Simulation summary

| Crystal | System | Theory | Remark | Areal energy density of the domain wall [mJ/m²] | Mean DW migration barrier, planar wall, per step [mJ/m²] |
|---|---|---|---|---|---|
| wurtzite Al0.500Sc0.250Y0.250N, 180° domain wall, (10-10) wall plane | the zigzag inversion boundary IDB*, one random arrangement of 216 sites | PBEsol on r2SCAN+rVV10 geometries | not checked against measurements | 140 | 201 |